DFT results

| Formula | Space group | System | Method | Remark | Result |
|---|---|---|---|---|---|
| hexagonal Ru | P6<sub>3</sub>/mmc | random distribution of Ge on the Ru sublattice, mean over directions with stationary atoms, 12.0 defects for every 100 sites of the host lattice | r2SCAN + Kubo-Greenwood on PBEsol geometries | - | residual resistivity ρ<sub>0</sub> 78.3 μΩ-cm; concentration-normalised residual resistivity of the defects 6.5 μΩ cm per % of sites |
| interstitial Zr in a-SiN:H with 20 at.% H | - | E<sub>F</sub> at midgap | HSE06 on r2SCAN geometries | not checked against measurements; the glass is a bond-switching model; no lower charge was tried; the guest binds to a flaw of the glass in some cells | thermodynamically stable charge state 0.00 e |
| bare α-Al2O3(0001) | - | surface Al atom (bonded to 3 O, and to C of the adsorbate; 0.3 Å above the adsorbate-free surface's top heavy atom) beside intact adsorbed BMe3, coverage 0.73 per nm² | r2SCAN ΔSCF on r2SCAN+rVV10 geometries | its lab check passed, but had no case like this; its calibration, in a metal, may not carry over | Al 2p3/2 BE (vs. E<sub>vac</sub> of the adsorbate-free surface, one-point calibration to experiment) 79.05 eV |
| gas-phase reaction of RhH(PF<sub>3</sub>)<sub>3</sub> with HCl giving the oxidative-addition product RhH<sub>2</sub>Cl(PF<sub>3</sub>)<sub>3</sub> | - | - | transition-state theory with Eckart tunneling on r2SCAN-D4//ωB97X-D3(BJ) | the same calculation in ωB97M-V missed its lab check on rates; may be far slower at low pressure | log10 k at 100 °C (high-pressure limit, k in cm³ molecule⁻¹ s⁻¹) -13.5; log10 k at 200 °C (high-pressure limit, k in cm³ molecule⁻¹ s⁻¹) -13.5; log10 k at 300 °C (high-pressure limit, k in cm³ molecule⁻¹ s⁻¹) -13.4; log10 k at 400 °C (high-pressure limit, k in cm³ molecule⁻¹ s⁻¹) -13.4 |
| P impurity at the Σ17 (410)/[001] symmetric tilt boundary of fcc Cu | - | segregant areal density 1.26 nm^-2 | RPBE | the same calculation in r2SCAN missed its lab check | E<sub>seg</sub> at the most stable site (reference: most stable site in bulk Cu, negative = bound) -0.67 eV |
| amorphous InGaO_x (In/Ga = 3/1) | - | O atom (bonded to 2 In and 2 Ga; 3.50 Å from the defect) at an O vacancy (charge +2; the missing O was bonded to 3 In; nearest metals In at 2.5 Å, In at 2.6 Å, In at 2.9 Å, Ga at 3.1 Å and In at 3.2 Å) | r²SCAN | such values missed their lab check; a learned potential made the glass; includes a lasting rearrangement of the glass | ¹⁷O quadrupolar coupling constant C_Q 2.29 MHz; quadrupolar asymmetry parameter η<sub>Q</sub> 0.78 |
| surface-hydroxylated m-HfO<sub>2</sub>(-111) (2.3 OH_t and 2.3 OH_br per nm²) | - | Cl atom (bonded to Si; accepting an H bond from O) of intact adsorbed SiMeCl3, θ = 0.76 nm⁻² | HSE06 ΔSCF on r2SCAN+rVV10 geometries | not checked against measurements; at best metastable, as a reacted form is lower | core-level Cl 2p3/2 binding-energy shift (relative to Cl bonded to Si in gaseous SiMeCl3) -2.22 eV |
| tetragonal MgF<sub>2</sub> | P4<sub>2</sub>/mnm | rutile-type, (001)[010] shear, all other stress components relaxed | r²SCAN | - | shear stress based on instantaneous area at a shear strain γ of 21% 11.5 GPa; shear stress based on instantaneous area at a shear strain γ of 24.5% 13.2 GPa; shear stress based on instantaneous area at a shear strain γ of 28% 14.8 GPa; shear stress based on instantaneous area at a shear strain γ of 31.5% 16.3 GPa; shear stress based on instantaneous area at a shear strain γ of 33.2% 16.9 GPa; shear stress based on instantaneous area at a shear strain γ of 35% 17.0 GPa |
| O vacancy near the polar 4H-SiC/SiO<sub>2</sub> interfaces (model 3) | - | 5.3 Å into the a-SiO<sub>2</sub> from interface 1, (0001) Si face of 4H-SiC in contact with SiO<sub>2</sub>, bonded to 2 Si | HSE | one site in one model; a metastable level; not converged with the cell's size; this method missed its lab check | E<sub>t</sub> − E<sub>v</sub> (+2/+1), 4H-SiC 2.11 eV; +2/+1 defect level measured down from the conduction-band bottom of 4H-SiC 1.02 eV; E<sub>t</sub> − E<sub>v</sub> (+2/+1), a-SiO<sub>2</sub> 4.78 eV; trap level (+2/+1) below E<sub>C</sub> of a-SiO<sub>2</sub> 2.69 eV |
| zinc-blende ZnTe | - | interstitial Mn atom | HSE | the guest may have taken a host atom's site | Mn–Zn nearest-neighbour bond length for charge +1 2.55 Å; Mn–Zn nearest-neighbour bond length for charge 0 2.57 Å |
| amorphous InGaZnO4 (cooled at 270 K/ps) | - | In atom (with a share of the trapped electrons; neighbours O at 2.16, 2.22, 2.23 and 2.34 Å; nearest metal Zn at 2.61 Å; 1.88 Å from the defect) at an O vacancy with one H 3.6 Å away (charge -1; as H on metal; the missing O was bonded to 2 In and 1 Ga; the metals nearest to the vacant site are Zn at 1.5 Å, In at 1.9 Å, Zn at 2.1 Å, Zn at 2.6 Å and Ga at 3.0 Å) | r²SCAN | a learned potential made the glass; metals trap two of the electrons, and in HSE06 such forms are almost never as stable as charge +1; includes a lasting rearrangement of the glass | s-electron gain inside the atomic sphere vs. the same atom with no defect 0.13 |
| F-terminated Si(110) (one F per surface Si atom) | - | etch step F2(g) → F (on a further Si) + F (on the site's neighbour Si), with the surface's Si-Si parted (the first reaction of F2 near the Si-Si chain bond of (*Si)(*SiF)2SiF), 1.25 nm² surface cell | HSE06-D3(BJ)//r2SCAN+rVV10 | not checked against measurements | reactant adsorption energy (negative if bound) -0.04 eV; reaction energy ΔE<sub>r</sub> (product relative to isolated reactants) -6.65 eV |
| pristine tantalum (110) substrate | - | surface Ta atom (bonded to H and 10 Ta; level with the adsorbate-free surface's top heavy atom; one of 2 alike) beside the adsorbed product of the step NH2* → NH* + H* (earlier: NH2 is adsorbed alone), θ = 0.81 nm⁻² | r2SCAN+rVV10 | the product may have lower forms | d_Ta-H 2.02 Å; shortest Ta–Ta bond length 2.77 Å; maximum bond distance r<sub>max</sub>(Ta–Ta) 3.34 Å |
| atomic N adsorbed on fluorinated rutile GeO<sub>2</sub>(110) with 5.6 terminal and 5.6 bridging F per nm² | - | coverage 0.93 per nm², reacted: NF (with F from the surface, on Ge) | ωB97M-V//r2SCAN+rVV10 | not checked against measurements; depends on the slab's thickness; other products may be lower | reactive adsorption energy from the gas (negative if exothermic) -0.22 eV |
| amorphous oxide with a metal composition of In:Ga:Zn = 4:1:1 | - | O atom (bonded to 4 In; to 3 In without the defect; 3.45 Å from the defect) at an O vacancy holding one H (charge -1; as H on metal; the missing O was bonded to 3 In; nearest metals In at 1.4 Å, In at 2.2 Å, In at 2.6 Å, In at 3.6 Å and Ga at 3.8 Å) | r²SCAN | such values missed their lab check; a learned potential made the glass; metals trap two of the electrons, and in HSE06 such forms are almost never as stable as charge +1; includes a lasting rearrangement of the glass | ¹⁷O quadrupolar coupling constant C_Q 3.02 MHz; quadrupolar asymmetry parameter η<sub>Q</sub> 0.34 |
| SiH<sub>3</sub>N(CH<sub>3</sub>)<sub>2</sub> on the Si-terminated RhSi(011) surface (MnP type, axes b < a < c) with a precoverage of 12.6 Si per nm² | - | surface cell area 1.58 nm² | rev-vdW-DF2 | the search may have missed a lower arrangement of the layer | d<sub>min</sub>(N–Si), adsorbate N to surface Si 2.05 Å; d<sub>max</sub>(C-N) within the adsorbate 1.50 Å; d_N–Si of the adsorbed species 1.83 Å; d<sub>max</sub>(Si-H) within the adsorbate 1.49 Å |